Computed values

According to RPBE on r²SCAN+rVV10 geometries, (001)-oriented polar orthorhombic Hf0.5Zr0.5O2 (space group Pca2_1) between short-circuited (110)-oriented tungsten electrodes (8 cation planes thick, ordered alloy, bcc W strained to fit the film, abrupt single-domain model, polarization counted from cubic fluorite, with 1/2 O removed and 1/2 F added for each outermost cation at its top interface, polarized toward the top interface) (remark: not checked against measurements) has a shift of the top interface's electron barrier from the stoichiometric interface's of -0.14 eV.